Compound; Case; Functional; Remark; Tilt of the tails from the surface normal [degrees]
unmodified aluminum (111); ordered monolayer of the carboxylic acid C5H10O2 (R-COOH → RCOO* + ½ H2, R = butyl), 4.84 molecules per nm², 1 per cell; rev-vdW-DF2; "this kind of calculation missed its lab check; such tilts were far too large"; 37
unmodified copper (100); ordered monolayer of the carboxylic acid C13H23F3O2 (R-COOH → RCOO* + ½ H2, R = 12,12,12-trifluorododecyl), 3.16 molecules per nm², 1 per cell; rev-vdW-DF2; "this kind of calculation missed its lab check; such tilts were far too large"; 55
hydroxylated α-Al2O3(1-102), with 4.1 terminal OH and 4.1 bridging OH per nm²; ordered monolayer of the silanetriol C8H20O3Si (O-H* + R-Si(OH)3 → O-Si(OH)2R* + H2O, R = octyl), 4.11 molecules per nm², 1 per cell; rev-vdW-DF2; "this kind of calculation missed its lab check; such tilts were far too large; the silanes aren't cross-linked; protons moved, so the layer isn't quite the equation's product"; 45
pristine TiN(100); ordered monolayer of the thiol C12H23F3S (R-SH → RS* + ½ H2, R = 12,12,12-trifluorododecyl), 3.74 molecules per nm², 1 per cell; rev-vdW-DF2; "this kind of calculation missed its lab check; such tilts were far too large"; 53
unmodified ruthenium (0001); ordered monolayer of the carboxylic acid C12H25NO2 (R-COOH → RCOO* + ½ H2, R = 11-aminoundecyl), 5.29 molecules per nm², 1 per cell; rev-vdW-DF2; "this kind of calculation missed its lab check; such tilts were far too large"; 5
bare RuAl(110); ordered monolayer of the carboxylic acid C7HF5O2 (R-COOH → RCOO* + ½ H2, R = pentafluorophenyl), 2.66 molecules per nm², 1 per cell; rev-vdW-DF2; "this kind of calculation missed its lab check; r2SCAN+rVV10's magnetism here may be an artefact; such tilts were far too large"; 1
bare WC(0001), ending in W; ordered monolayer of the carboxylic acid C5H10O2 (R-COOH → RCOO* + ½ H2, R = butyl), 4.55 molecules per nm², 1 per cell; rev-vdW-DF2; "this kind of calculation missed its lab check; such tilts were far too large; a carboxylate has bent over, and binds through its carbon too"; 16